DFT results

optB86b-vdW run on 1L-MoS₂ on polar 1L-CuInP₂S₆, commensurate 2×2/1×1 heterobilayer, strain applied to the polar layer, whose dipole points at MoS₂ on its Cu side (remark: not checked against measurements) finished: valence band maximum with respect to the top-surface vacuum level = -6.119 eV, conduction band edge E_c relative to the vacuum level on the upper side = -4.793 eV
hybrid DFT (HSE06) run on bixbyite In2O3 (Ia-3), P on O's site, in its lowest form at each charge (remark: not checked against measurements) finished: shift of the defect formation energy on -1.5% hydrostatic volume change, q = +1, Fermi level pinned at the valence band maximum = 259 meV, shift of the defect formation energy on +1.5% hydrostatic volume change, q = +1, Fermi level pinned at the valence band maximum = -257 meV, formation energy relative to the unstrained crystal at -2% biaxial strain in the (001) plane, most stable orientation, defect charge +1, Fermi energy at the valence band edge = 0 meV, formation energy relative to the unstrained crystal at +2% biaxial strain in the (001) plane, most stable orientation, defect charge +1, Fermi energy at the valence band edge = -542 meV, strain-induced shift in formation energy for the lowest-energy defect orientation, uniaxial stress along [110], -1% strain, q = +1, E_F = E_VBM = -34 meV, strain-induced shift in formation energy for the lowest-energy defect orientation, uniaxial stress along [110], +1% strain, q = +1, E_F = E_VBM = -145 meV
rev-vdW-DF2 run on a 2-atom Al cluster on monolayer MoS2, lowest form found, unreacted with the surface (remark: the same calculation in r2SCAN+rVV10 missed its lab check) finished: E_b = [n E_adatom/slab − E_cluster/slab − (n − 1) E_slab]/n = 0.17 eV, E_detach (one atom to an isolated adatom) = 0.34 eV, energy per atom relative to the bulk metal = 1.66 eV, binding energy per atom relative to free atoms (positive = bound) = 1.69 eV
CCSD(T)//ωB97X-D3(BJ) run on CF₃⁻ + CHF₂ channel of dissociative attachment to C₂HF₅ in the gas phase, parent molecule: pentafluoroethane (remark: not checked against measurements) finished: E_th (thermochemical, 0 K) = 2.35 eV
DFT (LDA) run on Pca2₁ ZrO₂ with 6.25% La on cation sites, compensated by vacancies on 1.56% of O sites, (111) film with ε_xx = ε_yy = 0% in the film plane, one quasirandom Zr₃₀La₂O₆₃ supercell, monodomain, index 1 for the long axis, index 3 for the polarization direction relative to fluorite (remark: not checked against measurements) finished: effective d33 of a film clamped by its substrate, along the film normal = -2.59 pm/V
transition-state theory on rev-vdW-DF2//r2SCAN+rVV10 run on amorphous SiO2 with 4.1 OH per nm², reaction O-[C4H12NSi]* + HfCl4 → O-HfCl3* + [C4H12NSi]Cl at a full inhibitor layer of bis(dimethylamino)dimethylsilane (bound by SiMe2(NMe2)2 + H* → SiC4H12N* + C2H7N; 2.1 per nm²), less one molecule per cell,, 1.45 nm² cell, gas at 10 Pa (remark: not checked against measurements; one patch of a glass that a learned potential made; the reference layer relaxed to a lower form; the slab has a lower form; with estimated vibrations) finished: base-10 logarithm of the per-site net rate in s⁻¹ at 150 °C, assuming no competing reactions = -10.7, base-10 logarithm of the per-site net rate in s⁻¹ at 250 °C, assuming no competing reactions = -8.9, base-10 logarithm of the per-site net rate in s⁻¹ at 350 °C, assuming no competing reactions = -7.6
hybrid DFT (HSE06) run on LiIrB (Fddd), structure optimized with r2SCAN, axes chosen so that c > b > a finished: ⟨v_F⟩ = 5.95 ×10⁵ m/s
rev-vdW-DF2 on r2SCAN+rVV10 geometries run on hydrogenated amorphous silicon, with 10% H (modelled as H12Si108), one HCl molecule, at one cell's lowest site, centred 2.78 Å from the nearest atom of the undisturbed glass, closest contact H to Si 2.07 Å (remark: not checked against measurements; a learned potential made the glass; for the intact gas, which may also react with the glass) finished: E_sol (vs. free gas, < 0 if bound) = 0.23 eV
r2SCAN+rVV10 run on bare Ru(0001) slab, inhibitor layer of 3-hexyne (bound by hexyne → C6H9* + ½ H2), 1.57 nm² of surface per supercell (remark: this method missed its lab check on layers' densities and losses) finished: mean reaction energy of the molecules added between 0 and 0.6 per nm² = -3.16 eV, mean reaction energy of the molecules added between 0.6 and 1.3 per nm² = -3.08 eV, mean reaction energy of the molecules added between 1.3 and 1.9 per nm² = -3.03 eV, mean reaction energy of the molecules added between 1.9 and 2.5 per nm² = -2.86 eV, mean reaction energy of the molecules added between 2.5 and 3.2 per nm² = -1.37 eV, mean reaction energy of the molecules added between 3.2 and 3.8 per nm² = -0.76 eV
PBEsol ΔSCF on r2SCAN+rVV10 geometries run on bare RuAl(110), Cl atom (bonded to Al and 2 Ru of the surface) of reacted TaCl5 (split into Cl4Ta (on Al and Ru) and Cl (on Al and Ru)), coverage 1.00 per nm² (remark: not checked against measurements; other products may be lower) finished: Cl 2p3/2 binding energy plus the adsorbate-free surface's work function, minus the mean 2p3/2 binding energy of the inequivalent Cl atoms bonded to Ta in gaseous TaCl₅ = -2.17 eV
PBEsol ΔSCF on r2SCAN+rVV10 geometries run on bare monoclinic ZrO2(001) (remark: its lab check passed, but had no case like this; the surface is metastable, as it has a lower form) finished: O 1s core ionization energy at an interior site around 5 Å deep (from the vacuum level, calibrated to one experimental peak) = 535.82 eV
a mean-field microkinetic model on rev-vdW-DF2 (worse than guessing on published processes) run on thermal ALD cycle Mo(CH₂CHCH₂)₄ / purge / O₂ / purge for Mo on Mo(110), doses: 10 Pa for 2 s then 100 Pa for 10 s, with 5 s purges (remark: this model missed its lab check; the precursor already loosens a ligand as it lands; the model has no sink for the precursor's carbon, so any that stays limits growth; saturation is unsure, as dense layers rebuild the surface; rests on which adsorbates are assumed to crowd each other; the precursor may go on decomposing, so the real window may end far lower; the film may be impure) finished: minimum ALD-window substrate temperature (50–400 °C scanned) = 400 °C
ωB97M-V/C-PCM//B3LYP-D4 run on aqueous-phase acidic hydrolysis of the silicon–nitrogen bond by H₃O⁺ in silicon nitride modeled as the SiF₃-NHSiH₃ cluster, 3 extra explicit H2O, [etchant] = 1 M, associative pathway (remark: this method missed its lab check; probably too high, as the hydronium must stay beside the bond; ωB97M-V's Si-N barriers are far below those from measured etch rates) finished: free energy of activation ΔG_act (25 °C, max. rise from reactants or any prior minimum) = 72.3 kJ/mol, log10 of the reaction rate per bond in 1/s from the Eyring equation at 25 °C with 1 M etchant = 0.1
ωB97X-D3(BJ) run on gaseous Si(SH)2⁻, doublet, anion of: bis(sulfanyl)silicon finished: Hirshfeld charge on Si = -0.33 e, stockholder (Hirshfeld) charge on each SH fragment = -0.33 e, Hirshfeld ρ_s(Si) = 0.79, Hirshfeld spin population on each sulfanyl ligand = 0.11
a collision-limit estimate on CCSD(T)//PBE0-D3(BJ) run on the gas-phase reaction P(NEt2)3 → P(NEt2)2 + NEt2 (remark: not checked against measurements) finished: upper bound on log10(k∞/s⁻¹) at 200 °C = -9.6, upper bound on log10(k∞/s⁻¹) at 300 °C = -4.2, upper bound on log10(k∞/s⁻¹) at 400 °C = -0.4
rev-vdW-DF2 with spin-orbit coupling run on stack of α-In2Se3-type Ga2Se3 (fourfold side up), α-In2Se3-type Ga2Se3 (fourfold side down) and α-In2Se3-type Ga2Se3 (fourfold side down) (bottom to top) in AcBbA BcCaB CaAbC stacking, stacking listed bottom to top, anions in uppercase (remark: not checked against measurements; rough, as the gap is nearly or fully closed) finished: top of the valence band at 0.29 of the distance from Γ to M referred to the vacuum level above = -6.163 eV, layer-projected weight of the valence band maximum (VBM) on layer 1 from the bottom = 0.00 %, layer-projected weight of the valence band maximum (VBM) on layer 2 from the bottom = 0.00 %, layer-projected weight of the valence band maximum (VBM) on layer 3 from the bottom = 100 %, Γ-point CB edge position vs. top vacuum level = -6.195 eV, contribution of layer 1 from the bottom to the conduction band minimum = 42 %
rev-vdW-DF2 run on atomic Si on the Al/Rh-terminated RhAl(110) surface, 1.3 Si atoms/nm², most stable site (remark: this method missed its lab check on pure metals) finished: adsorption energy (Si taken from solid Si, negative if exothermic) = -0.08 eV
rev-vdW-DF2 run on SiO adsorbed on Si-terminated IrSi(011) (axes b < a < c) finished: ΔZPE_ads = 0.06 eV, q_ads (Bader) = -0.19 e, ΔΦ upon adsorption (1 adsorbate per 1.57 nm²) = 0.08 eV, maximum harmonic vibrational wavenumber of the adsorbate = 721 cm-1
hybrid DFT (HSE06) run on wurtzite GaN containing 16.7 at.% indium relative to total cations, fully relaxed Ga₄₀In₈N₄₈ supercell, one special quasi-random structure (remark: not checked against measurements) finished: kt2 (electromechanical coupling) = 2.1 %
PBE0-D3(BJ)//ωB97X-D3(BJ) run on the gas-phase dissociative ionization e⁻ + Ge(OH)(acac) → Ge(acac) + OH⁺ + 2 e⁻, acac: acetylacetonato (remark: not checked against measurements) finished: E_th (thermochemical, 0 K) = 17.21 eV
hybrid DFT (HSE06) run on fluorine incorporated in place of oxygen in an amorphous Ga-Zn-O network (Ga-to-Zn ratio of 1 to 5), at an O position whose bonds to Zn were 1.96, 2.00, 2.02 and 2.03 Å long before the defect was created (remark: a learned potential made the glass; not checked against measurements; one site in one model; the ion has left its site, so it's more like an interstitial near a neutral vacancy) finished: (+1/−1) CTL below the CBM = -0.54 eV
rev-vdW-DF2//r2SCAN+rVV10 run on H-terminated Si(100)-(2×1), one H per surface dimer atom, reaction Si-H* + Ru(dmpd)2 → Si-Ru(dmpd)* + Hdmpd (with further changes of bonds; Ru(dmpd)2 = bis(2,4-dimethylpentadienyl)ruthenium), 1.18 nm² of surface per supercell (remark: not checked against measurements) finished: reaction energy before product desorption, relative to the separated reactants = -0.50 eV
ωB97M-V//ωB97X-D3(BJ) run on the gas-phase dissociation Ru(cod)(CO)2⁻ → Ru(cod)(CO)⁻ + CO, cod: 1,5-cyclooctadiene (remark: not checked against measurements) finished: fragmentation energy at 0 K = 1.93 eV
binary-encounter-Bethe (BEB) theory on Hartree-Fock orbitals with an ωB97M-V threshold run on gaseous ZnCl(NiPr2), name: chloro(diisopropylamido)zinc (remark: not checked against measurements) finished: σ_ion (total, electron impact, 8 eV) = 0.0405 Å², σ_ion (total, electron impact, 10 eV) = 0.425 Å², σ_ion (total, electron impact, 12 eV) = 0.812 Å², σ_ion (total, electron impact, 15 eV) = 2.72 Å², σ_ion (total, electron impact, 20 eV) = 7.68 Å², σ_ion (total, electron impact, 30 eV) = 15.1 Å²
hybrid DFT (HSE06) run on 4H-silicon carbide, oxygen at an interstitial site (remark: a lower state may be missing; the host's gap may be too narrow; this method missed its lab check) finished: (0/−2) CTL above the VBM = 2.46 eV, (0/−2) CTL below the CBM = 0.68 eV
ωB97M-V//ωB97X-D3(BJ) run on gaseous RhF2(OH)⁻, doublet, anion of: difluoro(hydroxo)rhodium finished: relative electronic energy of the quartet state (doublet = 0) = 0.36 eV
LAK on r2SCAN geometries run on crystalline silicon (Fd-3m) with 2.3×10²⁰ cm⁻³ of antimony impurities occupying 0.463% of the lattice sites, periodic charge-neutral doping, pristine r2SCAN lattice constants, SOC not included (remark: not checked against measurements) finished: cell volume times rms matrix element of the dopant potential between conduction states separated by 0.39 Å⁻¹ and lying 0.00 eV from the band edge = 17 eV Å³
HSE06 on r2SCAN geometries run on a-InGaZnO₄ (cooling rate 3 K/ps), O atom (bonded to 2 In and 1 Ga; 3.04 Å from the defect) at an O vacancy (charge 0; the missing O was bonded to 3 In and 1 Zn; nearest metals Zn at 1.7 Å, In at 1.8 Å, In at 2.6 Å, In at 3.1 Å and In at 3.3 Å) (remark: such values missed their lab check; a learned potential made the glass) finished: ¹⁷O quadrupolar coupling constant C_Q = 6.05 MHz
rev-vdW-DF2 run on the reaction Ni(CH3N(CH3)CH2C(CH3)O)(dmap)* → Ni(dmap)* + CH3N(CH3)CH2C(CH3)O* on Al/Ni-terminated NiAl(110), dmap: 1-dimethylamino-2-propoxide (remark: this method missed its lab check; close to its periodic image, so may depend on the cell's size; no saddle was found on the path) finished: top of the proposed energy profile, referenced to the adsorbed reactant = 0.29 eV
r2SCAN+rVV10 run on AlN(101̄0) fully covered with Al–NH₂ and N–H groups (one adsorbate per top-layer Al or N), band of the Mo-O stretch of O bonded to Mo (mixed with the twist of NH2 bonded to Al and Mo; bend of NH bonded to three Al; the lower in wavenumber of 2 such; one mode per cell) at the reacting site after the step N-H* + MoO2Cl2 → N-MoO2Cl* + HCl, computational cell 0.9 nm² in area (remark: the product may have lower forms) finished: ⟨d⟩ of the stretching bonds = 1.730 Å, axial component of the bond's Cartesian interatomic force constant = 39.5 eV/Å², assigned motion's contribution to the vibrational band = 32 %
rev-vdW-DF2 on r2SCAN+rVV10 geometries run on single Li atom on freestanding 1H-phase WS₂ monolayer with both S atoms removed from each of two neighbouring columns (remark: the same calculation in r2SCAN+rVV10 missed its lab check) finished: adsorption energy at the most stable site, relative to the isolated atom (positive = bound) = 2.59 eV, ΔE at the most stable site, relative to an adatom on the defect-free sheet = -1.30 eV
harmonic transition-state theory on RPBE//rev-vdW-DF2 run on reaction Si2H6* → SiH3SiH2* + H* on Si-terminated CoSi2(111) precovered with 5.4 SiCl per nm², slab area 1.12 × 10⁻¹⁴ cm² per cell finished: log10 of the site-normalized backward rate constant in s⁻¹ at unit coverages, 300 °C = 3.2, log10 of the probability of reaction per impinging gas molecule at 300 °C, provided the layer does not block it = -14.1